DFT results

Compound; Space group; Case; Functional; Remark; Calculated band gap [eV]; observed
KRb5Br6; Cm; -; DFT-HSE06; -; 5.3; -
MnRh3Ga2; P2/m; -; DFT-PBEsol; -; 0.0; -
Zn5S3Se2; No. 5; -; DFT-HSE06; -; 3.0; -
wurtzite-stannite Cu2CdGeSe4; -; -; DFT-HSE06; -; 1.0; band gap 1.2 eV (wurtz-stannite, 300 K, direct)
InPbClI2; No. 63; -; DFT-HSE06; -; 2.8; -
Ga3AlPAs3; No. 25; -; DFT-PBEsol; -; 0.9; -
ZrMnPt2; -; (100) slab, approx. thickness 8 Å, Fe instead of the outermost Mn; DFT-HSE06; -; 0.0; -
BaCuAs; I41md; -; optB88-vdW; doubtful: the gap is so narrow that the bands may be crossed or inverted; 0.1; -